Ti2WB2 (P4/mbm, no. 127) was studied in GGA-PBEsol, where its density of electronic states g(E) within roughly 0.2 eV on either side of the Fermi level equals 0.431 states/eV per atom, its shear modulus (VRH average) equals 178.9 GPa, its Young's modulus E in the Hill approximation equals 431.4 GPa, its elastic stiffness constant C11 equals 507.1 GPa, its elastic stiffness constant C12 equals 128.0 GPa and its elastic stiffness constant C13 equals 129.4 GPa.
YbAg2P2 (P-3m1) was studied in MACE-MPA-0 (machine-learned potential), where its heat of formation equals -0.35 eV atom⁻¹.
MgHg2S3 (Cc, no. 9) was studied in DFT-LDA (remark: doubtful: it includes the strain energy of another functional's geometry), where its total-energy difference E − E(ordered Imm2) equals 0.313 meV atom⁻¹.
BaCaMg4Bi4 (Cmme, no. 67) was studied in PET-MAD-S 1.6 (machine-learned potential), where its shear modulus (VRH average) equals 9.62 GPa, its Young's modulus E in the Hill approximation equals 26.52 GPa, its VRH Poisson's ratio equals 0.378, its longitudinal acoustic velocity (polycrystalline average) equals 2.873 km s⁻¹, its shear sound speed (polycrystalline) equals 1.273 km s⁻¹ and its Debye temperature from elastic constants equals 136.1 K.